DFT results

According to PET-MAD-S 1.6 (machine-learned potential), In2ScN3 [P3m1, #156] (-1% (0001) biaxial strain) has a strain energy per atom of 2.636 meV atom⁻¹ and a half-trace of the in-plane stress tensor (compression negative) of -2.806 GPa.
According to rev-vdW-DF2, IrPd3GeSi3 [R3, #146] has a V/N of 14.5 Å^3/atom.
According to DFT-PBEsol, BiInK2Cl6 [R3, #146] (+2.25% shear deformation between [11-20] and [0001]) has a strain energy per atom of 0.398 meV atom⁻¹ and a shear stress σ_s of 0.172 GPa.
At the DFT-r2SCAN level, B2 MgAu [Pm-3m, #221] shows a formation energy from the elements of -0.61 eV/atom.